Simulation summary

## Ag2CdSn (P21/m)
DFT (PBE) results
shortest distance between two atoms: 2.946 Å

## rock-salt LiCl (Fm-3m), (001) surface, 7.6 Å film
DFT (PBEsol) results
remark: doubtful
shortest distance between two atoms: 2.441 Å

## La2SO6 (C2/c)
DFT (PBE) results
shortest distance between two atoms: 1.485 Å

## In2O3 (C2/c)
DFT (PBEsol) results
shortest distance between two atoms: 2.059 Å

## LiNiO2 (C2/m)
DFT (PBE) results
shortest distance between two atoms: 1.908 Å

## NbVO5 (Cm)
DFT (PBE) results
shortest distance between two atoms: 1.596 Å

## ordered Ga0.5Al0.5N (Cm)
DFT (PBEsol) results
shortest distance between two atoms: 1.888 Å

## Fe2Co5 (C2/m)
DFT (PBE) results
shortest distance between two atoms: 2.444 Å

## Ir3Rh (C2/m)
DFT (PBEsol) results
shortest distance between two atoms: 2.688 Å

## CSi4 (C2/m)
DFT (PBEsol) results
shortest distance between two atoms: 1.575 Å

## ordered NiGe0.5Si0.5 (P21)
DFT-LDA results
shortest distance between two atoms: 2.313 Å

## ordered Ga0.4Al0.6P (Cm)
r2SCAN meta-GGA results
shortest distance between two atoms: 2.363 Å